Simulation summary

formula & space group & case & theory & remark & result \\
\hline
clean Si$_{0.5}$Ge$_{0.5}$(100)-p(2×2) surface with buckled dimers & - & one impact of a neutral 50 eV Ar atom, normal incidence, impact line 0.68 Å from a Ge atom 4.4 Å below the top and 1.25 Å from a Si atom 5.8 Å below the top, slab at 0 K, at peak force on the projectile & r2SCAN molecular dynamics & the slab is thin for this impact; one trajectory, not a mean & projectile depth d below the host's uppermost atom (d < 0 above it) 3.25 angstrom \\
clean (1-102) facet of α-phase Al$_2$O$_3$ & - & ordered monolayer of the thiol C8H18S (R-SH → RS* + H*, R = octyl, H* on a surface anion) & rev-vdW-DF2 & this kind of calculation missed its lab check & surface density that minimises the energy per molecule, of the two values 2.74 and 4.11 4.11 molecules/nm² \\
Si$_2$H$_6$* dissociation to SiH$_3$SiH$_2$* and H* on the Ni/Si-terminated NiSi(111) surface at a preadsorbed Cl coverage of 6.9 nm⁻² & - & in-plane cell area 1.16 nm² & rev-vdW-DF2 & not checked against measurements; the layer rearranges into a higher form than its reference, and a lower one may exist & reaction energy for separately adsorbed reactants and products -0.25 eV \\
molybdenum (Mo) & Im-3m, cubic & (100) cleavage through a layer of substitutional Zr on Mo sites, zirconium sheet concentration 2.52/nm², equivalent to 1 in every 4 primitive planar cells, neutral supercell, split at an interlayer distance of 1.58 Å & r2SCAN & not checked against measurements; r2SCAN probably overstates the clean faces' magnetism & ideal work of separation to form two relaxed surfaces 6.35 J m-2 \\